DFT results

Compound  Space group  Theory  Remark  Mixing enthalpy with respect to Pm Pb2Sn2S3Se and Pm Ge2Sn2S3Se [meV atom⁻¹]
monoclinic PbGeSn2S3Se  Pm  HSE06  doubtful: it includes the strain energy of another functional's geometry  -6.128